## a free-standing (111) film of 6 cation layers cut from polar orthorhombic (Pca21) Hf0.5Zr0.5O2, polar axis c, Hf and Zr in alternate planes, 1×2 cell, with 2 × (OH⁻ added on the positive face and H⁺ added on the negative face) per 91 Å² cell
one-shot HSE06 on r2SCAN+rVV10 orbitals and geometries results
remark: not checked against measurements; sensitive to the arrangement of H; the k-mesh can miss a band edge
ionisation potential at the positive polar surface: 7.35 eV
ionization potential (IP) of the negative polar face: 6.71 eV
electron affinity of the positive polar surface: 2.05 eV
E_ea (negatively polarised face): 1.41 eV
calculated bandgap energy (counting any surface states): 5.3 eV

## free-standing (110) slab of monoclinic (P21/c) ZrO₂ with 8 cation layers, each surface carrying 1 added HF per 39 Å²
r2SCAN+rVV10 results
remark: not checked against measurements; sensitive to the arrangement of H; the k-mesh can miss a band edge
IP (average of both sides): 7.63 eV
mean electron affinity of the two faces: 3.37 eV
calculated bandgap energy (counting any surface states): 4.3 eV